{"formula": "free-standing ZrO2 slab (parent phase: monoclinic P21/c, orientation: (011), cation layers: 8)", "case": "each face with 3 extra O in peroxide form per 38 Å² surface cell", "xc": "one-shot HSE06 on r2SCAN+rVV10 orbitals and geometries", "remark": "not checked against measurements; the k-mesh can miss a band edge", "electron affinity (from the bulk band edge, mean of both faces) [eV]": 3.08}